Simulation summary

formula & symmetry & system & method & remark & result \\
\hline
α-alumina & R-3c & F_O, charge +1, atom: Al with 5 O at 1.83 to 1.95 Å and 1 F at 1.94 Å, 1.9 Å from the defect & PBEsol ΔSCF on r²SCAN geometries & such values missed their lab check, which had only other elements & ΔEB(Al 2p) relative to the perfect crystal 0.76 eV \\
all-amorphous Al2O3-on-InGaZnO4 stack & - & Al atom (bonded to 4 O at 1.75 to 1.84 Å; 2.3 Å from the defect's centre; 0.7 Å into the amorphous Al2O3 from the interface) at an O vacancy (charge 0; 0.4 Å into the amorphous Al2O3 from the interface) in a stack & r²SCAN ΔSCF on HSE06 geometries & atoms' shifts narrowly missed their lab check; one small model of the interface; includes a wider rearrangement of the stack; the frozen core made Al's shifts 12% off in test molecules & Al 2p core-electron binding energy shift (ΔCEBE), zeroed at the interior average of the amorphous Al2O3 film without the defect 0.01 eV \\
wurtzite aluminum nitride & P63mc & Al_i, charge +1, atom: Al with 3 N at 1.82 to 1.91 Å and 6 Al at 2.36 to 2.49 Å, part of the defect & HSE06 ΔSCF on r²SCAN geometries & such values missed their lab check, which had only other elements & ΔEB(Al 2p) relative to the perfect crystal -0.61 eV \\
amorphous Al2O3 on amorphous SiO2 & - & Al atom (bonded to 3 O at 1.73 to 1.88 Å; 1.6 Å from the defect's centre; 1.1 Å into the amorphous Al2O3 from the interface) at an O vacancy (charge 0; 1.2 Å into the amorphous Al2O3 from the interface) in a stack & HSE06 ΔSCF & atoms' shifts narrowly missed their lab check; one small model of the interface; the frozen core made Al's shifts 12% off in test molecules & Al 2p core-electron binding energy shift (ΔCEBE), zeroed at the interior average of the amorphous Al2O3 film without the defect -0.97 eV \\
Al0.25Ga0.75N(0001) with an overlayer of Al2O3 & - & Al atom (bonded to 4 O at 1.75 to 1.83 Å; 4.8 Å into the amorphous Al2O3 from the interface at the Ga face (0001) of Al0.25Ga0.75N) in a stack & HSE06 ΔSCF & atoms' shifts narrowly missed their lab check; one small model of the interface; the glass has partly ordered; the frozen core made Al's shifts 12% off in test molecules; includes this model's interface dipole & ΔEB(Al 2p) referenced to the average line position inside the Al0.25Ga0.75N 1.61 eV \\
GaN(0001) with an overlayer of Al2O3 & - & Al atom (bonded to 6 O at 1.86 to 1.99 Å; 1.7 Å into the amorphous Al2O3 from the interface at the Ga face (0001) of GaN) in a stack & PBEsol ΔSCF on HSE06 geometries & atoms' shifts narrowly missed their lab check; one small model of the interface; the glass has partly ordered; the frozen core made Al's shifts 12% off in test molecules & ΔEB(Al 2p) referenced to the average line position inside the a-Al2O3 layer -0.56 eV; ΔEB(Al 2p, initial state) relative to the amorphous Al2O3 interior mean -0.38 eV; final-state contribution to the Al 2p core-level shift relative to the mean line inside the amorphous Al2O3 -0.18 eV \\
all-amorphous Al2O3-on-InGaZn4O7 stack & - & Al atom (bonded to 4 O at 1.74 to 1.96 Å; 1.7 Å from the defect's centre; 3.4 Å into the amorphous Al2O3 from the interface) at an O vacancy (charge 0; 5.1 Å into the amorphous Al2O3 from the interface) in a stack & PBEsol ΔSCF on HSE06 geometries & atoms' shifts narrowly missed their lab check; one small model of the interface; the frozen core made Al's shifts 12% off in test molecules & Al 2p core-electron binding energy shift (ΔCEBE), zeroed at the interior average of the amorphous Al2O3 film without the defect -0.91 eV; initial-state contribution to the Al 2p core-level shift relative to the mean line position inside defect-free amorphous Al2O3 -0.28 eV; screening contribution to the Al 2p binding-energy shift with respect to the average inside the a-Al2O3 without the defect -0.63 eV \\
rhombohedral lanthanum aluminate & - & Si_Al, charge +1, atom: Al with 6 O at 1.89 to 2.00 Å, 3.8 Å from the defect & PBEsol ΔSCF on r²SCAN geometries & such values missed their lab check, which had only other elements & ΔEB(Al 2p) relative to the perfect crystal 0.25 eV \\